{"formula": "CdZn2Te3", "sg": "C222_1", "case": "neutral Zn vacancy (site 2 of 2), 24-atom cell, from the pure elements", "xc": "HSE06", "remark": "doubtful: it includes the strain energy of another functional's geometry", "defect formation energy [eV]": 3.3}
{"formula": "BaCdOSe", "sg": "P6_3mc", "case": "neutral O vacancy, 32-atom cell, from the pure elements", "xc": "MACE-MPA-0 (machine-learned potential)", "defect formation energy [eV]": 3.8}
{"formula": "Mg6Ag5Sn", "sg": "C2/m", "case": "neutral Mg vacancy (14-fold site), 24-atom cell, from the pure elements", "xc": "r2SCAN+rVV10", "remark": "doubtful: it includes the strain energy of another functional's geometry", "defect formation energy [eV]": 1.3}
{"formula": "ScSb", "sg": "P6_3/mmc", "case": "neutral Sb self-interstitial, 32-atom cell, Sb-rich", "xc": "r2SCAN+SOC", "remark": "doubtful: it includes the strain energy of another functional's geometry", "defect formation energy [eV]": 2.7}